First-principles data

| formula | system | theory | remark | isotropic part of the ²⁹Si hyperfine tensor [MHz] | ²⁹Si anisotropic hyperfine parameter b (with A∥ = a + 2b) [MHz] |
|---|---|---|---|---|---|
| Si-I | Nbᵢ center, charge 0, spin 1/2, about C3v symmetry, nucleus: Si with 4 Si at 2.32 to 2.48 Å and 1 Nb at 2.46 Å, 2.46 Å from the atom with the most spin, mean of 3 alike | r2SCAN on HSE06 geometries | sensitive to the k-mesh; rough, as it's sensitive to the k-mesh; the isotropic part lacks core polarization | 10.1 | -0.34 |